formula & symmetry & theory & remark & result \\
\hline
Ti$_4$Si$_3$C & Fmmm, orthorhombic & r2SCAN meta-GGA & - & theoretical density 4.280 g/cm3; average nearest-neighbour interatomic distance 2.483 Å; unit-cell parameter a 6.966 Å; unit cell dimension b 7.080 Å; cell parameter along the c axis 9.054 Å; mean distance between the carbon site and the 12 closest atoms 2.737 Å \\
In4GaP3Sb2 & Cm & PET-OMat-S+D3(BJ) (machine-learned potential) & without LO-TO splitting & maximum zone-center phonon frequency (no LO-TO splitting) 333 cm^-1 \\